Compound  Symmetry  Case  Method  Remark  Result
Ga-doped layered hexagonal Al₀.₆₇Sc₀.₃₃N (16.7% of cation sites, layers held flat)  -  epitaxially strained to the (0001) plane of the wurtzite phase at +2% biaxial strain, single Al₂₄Sc₁₆Ga₈N₄₈ SQS  HSE06 on r2SCAN+rVV10 geometries  not checked against measurements  energy of the highest occupied state measured from the wurtzite film's, with the anions as the common reference 1.00 eV; energy of the lowest unoccupied state measured from the wurtzite film's, with the anions as the common reference -0.35 eV
bare RuAl (110) substrate  -  Cl atom (in Cl3Nb; bonded to Nb, and to Ru of the surface) of reacted NbCl5 (split into Cl3Nb (on Al and Ru) and 2 × Cl (on Al and Ru)), surface coverage 1.00 nm⁻²  RPBE ΔSCF on r2SCAN+rVV10 geometries  its lab check passed, but had no case like this; other products may be lower  chlorine 2p3/2 electron binding energy below the Fermi level after calibration against a single experimental peak 198.79 eV
Sn–N bond scission in Sn(OH)₃-NHSn(OH)₃ (oxidized Sn nitride surface cluster) by aqueous HF in the presence of H₃O⁺  -  extra explicit H2O: 3, etchant: 1 mol/L, preassociated, pathway: metal binds incoming ligand first  r2SCAN-D4/SMD//B3LYP-D4  this method missed its lab check; the metal has fewer neighbors than in many solids, so may react far more easily than its film; the metal may hold too few waters; ωB97M-V's barriers on metals are below measured ones; forms with a further bridge, which can be much lower, were left out  Gibbs free energy barrier at 25 °C (largest rise from the reactants or any preceding minimum) 82.6 kJ/mol; log10 of the per-bond transition state theory rate in s⁻¹ at 25 °C with 1 M preformed etchant complex -1.7
Al₂O₃/SiO₂/Si(001) stack  -  interface 3, the second interface of SiO2 with Al2O3  TASK  one small model of the interface; the same calculation in HSE06 missed its lab check  valence band offset, EV(a-SiO₂) − EV(a-Al₂O₃) -0.54 eV; CBO, CBM of a-Al₂O₃ minus CBM of a-SiO₂ -1.84 eV
diamond cubic Si  Fd-3m  Ni on Si's site, charge -2, spin 1, about C3v symmetry, nucleus: Ni with 4 Si at 2.25 to 2.26 Å, part of the defect and with the most spin  HSE06  transition-metal guests' couplings missed their lab check; the orbital term is left out, and may be large  ⁶¹Ni anisotropic hyperfine interaction constant b (A∥ = a + 2b) 12.7 MHz
splitting of an adsorbed Si₂Cl₆ molecule into 2 SiCl₃ adspecies on Co/Si-terminated CoSi(100)  -  -  r2SCAN+rVV10//rev-vdW-DF2  not checked against measurements; the slab's lower magnetic state isn't used  reaction energy at infinite separation of the adsorbed species -1.23 eV
amorphous multicomponent oxide with In, Ga and Zn cations in a mole ratio of 2:2:1  -  O atom (bonded to 2 In and 1 Ga at 1.81 to 2.50 Å), defect-free, melt-quenched sample 3  r2SCAN  such values missed their lab check; a learned potential made the glass  C_Q(¹⁷O) 5.59 MHz; electric field gradient asymmetry parameter 0.33
Sr–Hg pair (neutral atoms, isolated)  -  lowest electronic state found, classical scattering, repulsive part of the potential, Sr projectile on a stationary Hg target, lab-frame energy  scalar-relativistic r2SCAN  not checked against measurements  nuclear stopping cross-section Sn(E) at E = 144 eV 330 eV Å²; nuclear stopping cross-section Sn(E) at E = 431 eV 631 eV Å²; nuclear stopping cross-section Sn(E) at E = 1437 eV 1210 eV Å²; nuclear stopping cross-section Sn(E) at E = 4310 eV 1990 eV Å²
pristine W(110)  -  F atom (bonded to Hf) of intact adsorbed HfF4, surface coverage 0.88 nm⁻²  PBEsol ΔSCF on r2SCAN+rVV10 geometries  its lab check passed, but had no case like this  fluorine 1s electron binding energy below the Fermi level after calibration against a single experimental peak 684.60 eV
bare Ru(0001) surface  -  reaction Hf(NMe2)4 → C8H23HfN4* + H* (by C-H scission; Hf(NMe2)4 = tetrakis(dimethylamido)hafnium) at a full inhibitor layer of 1,2,4-triazole (bound by triazole → C2H3N3*; 3.8 per nm²), slab cell with a surface area of 1.57 nm²  r2SCAN+rVV10  -  qB(reacting Ru, TS) from Bader charge analysis 0.07 e; qB(reacting C, TS) from Bader charge analysis 0.48 e; qB(reacting H, TS) from Bader charge analysis -0.15 e
Ag  Fm3̄m  ISF lying in the (111) plane, 2% biaxial tensile strain in the plane  RPBE on r2SCAN geometries  not checked against measurements  fault energy per unit area 16.1 mJ/m²
substitutional Al on the W site in amorphous W₂C  -  mean value over the sites sampled  RPBE on r2SCAN geometries  not checked against measurements; a learned potential made the glass  ΔE_sub, reference: bulk Al, bulk W -0.02 eV